Computed values

[MACE-MPA-0 (machine-learned potential)] TaMnGe (tantalum manganese germanide) (P-62m, hexagonal), Zr substituting for Ta, 1-in-9 replacement: ΔE_sub = -0.86 eV
[LAK] Sn2Ge3STe4 (Cm), Bi substituting for Ge (6-fold site), 1 in 9 (remark: doubtful: it includes the strain energy of another functional's geometry): ΔE_sub = 0.42 eV
[LAK] Mg5P8 (magnesium phosphide) (C2/m, monoclinic), Sc substituting for Mg (site 3 of 3), 1-in-10 replacement (remark: doubtful: it includes the strain energy of another functional's geometry): ΔE_sub = -0.90 eV
[DFT (PBEsol)] monoclinic FeAsO4, Ti substituting for Fe, 1-in-8 replacement (remark: not the ground state): ΔE_sub = -5.57 eV
[vdW-DF2] MgSnSi2O7 (C2), Ge substituting for Si, 1 in 6 (remark: doubtful: it includes the strain energy of another functional's geometry): ΔE_sub = 4.03 eV
[DFT (r2SCAN)] Nb-Fe-Ni-Ga compound NbFeNiGa (I-4m2, tetragonal), Pt substituting for Fe, 1-in-8 replacement: ΔE_sub = -1.12 eV
[r²SCAN+rVV10+SOC] Sc10Ge3Te3 (P-62m, hexagonal), Bi substituting for Sc (next to 3 Ge, 10 Sc and 2 Te), 1-in-20 replacement: ΔE_sub = 2.03 eV
[DFT (PBEsol)] InGa5N5Sb (P3m1, trigonal), P substituting for N (site 3 of 5), 1-in-15 replacement: ΔE_sub = 0.97 eV
[hybrid DFT (HSE06)] LaPd (Pnma), Ag substituting for Pd, 1 in 16: ΔE_sub = 1.40 eV
[DFT (r2SCAN)] Pd-Zn compound Pd2Zn3 (R-3m, rhombohedral), In substituting for Zn (next to 6 Pd and 8 Zn), 1-in-21 replacement: ΔE_sub = 0.23 eV
[DFT (r2SCAN)] Y2HfP3 (P-3m1), Er substituting for Y, 1 in 8: ΔE_sub = 0.41 eV
[DFT (PBEsol)] chalcostibite CuSbS2, vanadium substituting for Cu, 1-in-8 replacement: ΔE_sub = 0.34 eV
[DFT (r2SCAN)] Ta-Mo-Ga compound Ta2MoGa (P4/mmm, tetragonal), Sn substituting for Ga, 1-in-8 replacement: ΔE_sub = 0.99 eV
[DFT (PBEsol)] Zr-Rh-Bi compound Zr6RhBi2 (P-62m, hexagonal), Ge substituting for Bi, 1-in-6 replacement: ΔE_sub = -0.75 eV
[hybrid DFT (HSE06)] orthorhombic LaGaO3 (Pnma, orthorhombic), Al substituting for Ga, 1-in-8 replacement: ΔE_sub = -3.09 eV
[DFT (PBEsol)] Ba-Ir-Cu compound Ba2IrCu (R3m, rhombohedral), Ag substituting for Cu, 1-in-7 replacement: ΔE_sub = 0.21 eV
[DFT (PBEsol)] orthorhombic SrCuO2, Lu substituting for Sr, 1-in-8 replacement: ΔE_sub = -1.24 eV
[hybrid DFT (HSE06)] Cu2HfS2Se (P-1, triclinic), P substituting for Se, 1-in-4 replacement (remark: doubtful: it includes the strain energy of another functional's geometry): ΔE_sub = 1.59 eV
[PET-MAD-S 1.6 (machine-learned potential)] 2H-TaSe2 (P63/mmc, hexagonal), Te substituting for Ta, 1-in-8 replacement (remark: doubtful: it includes the strain energy of another functional's geometry): ΔE_sub = 4.12 eV
[DFT (r2SCAN)] Sr2HfAlO6 (strontium hafnium aluminum oxide) (Fm-3m, cubic), Zr substituting for Sr, 1-in-8 replacement: ΔE_sub = -3.82 eV
[DFT (PBEsol)] ZrTe (zirconium telluride) (P-6m2, hexagonal), Hf substituting for Zr, 1-in-18 replacement: ΔE_sub = 0.49 eV
[DFT (PBEsol)] Pd-In compound PdIn (Pm-3m, cubic), Lu substituting for In, 1-in-16 replacement: ΔE_sub = -1.21 eV
[SevenNet-l3i5 (machine-learned potential)] HfZr2TiO8 (C2/m), F substituting for O (next to 1 Hf and 2 Zr), 1 in 24: ΔE_sub = -0.08 eV
[hybrid DFT (HSE06)] Y2CdSe4 (yttrium cadmium selenide) (I41/amd, tetragonal), S substituting for Se, 1-in-16 replacement (remark: doubtful: it includes the strain energy of another functional's geometry): ΔE_sub = -0.16 eV